DFT results

Task: estimate the ωB97X-D3(BJ) result for gaseous HfCl3(dmp)⁻ (doublet, anion of: trichloro(3-dimethylaminopropyl)hafnium).
Answer: Hf Hirshfeld charge 0.37 e, Hirshfeld q_min(Cl) -0.35 e, most positive stockholder (Hirshfeld) charge of any Cl atom -0.34 e, Hirshfeld charge on the 3-dimethylaminopropyl ligand -0.33 e, spin population (Hirshfeld) of the hafnium atom 0.77 and minimum Hirshfeld spin population on any Cl atom 0.02

Q: What does r2SCAN ΔSCF on r2SCAN+rVV10 geometries give for a surface Zn atom (bonded to 3 O, and to Cl of the adsorbate; 0.9 Å below the adsorbate-free surface's top heavy atom) beside intact adsorbed TaCl5 on OH-terminated amorphous InGaZnO4 (6.9 OH nm⁻²) (coverage 0.86 per nm²) (remark: its lab check passed, but had no case like this; one small patch, and a learned potential made the glass; the surface is metastable, as it has a lower form; its calibration, in a metal, may not carry over; at best metastable, as a reacted form is lower; a bond of the surface opens)?
A: The Zn 2p3/2 core-level binding energy (CLBE, from the surface's pre-adsorption vacuum level, aligned to one measured peak) is 1026.30 eV.

Task: estimate the LAK on r2SCAN geometries result for crystalline germanium (Fd-3m) with 3.4×10²⁰ cm⁻³ of carbon impurities occupying 0.781% of the lattice sites (periodic array of neutral dopants, at the undoped r2SCAN lattice, no spin-orbit coupling, conduction band edge taken at L) (remark: not checked against measurements).
Answer: number of free carriers per dopant atom in the host bands 0.00

Task: estimate the r2SCAN on r2SCAN+rVV10 geometries result for a surface Ir atom (bonded to 9 Ir, and to N of the adsorbate; 1.1 Å below the adsorbate-free surface's top heavy atom) beside reacted N2O (split into N2 (on Ir) and O (on Ir)) on (2×2) phase of fcc-site O on Ir(111) at 1/4 ML coverage (coverage 0.98 per nm²) (remark: other products may be lower).
Answer: Ir Bader charge (ground state) 0.15 e and Bader atomic charge q(Ir) in the core-hole final state, hole charge counted -0.01 e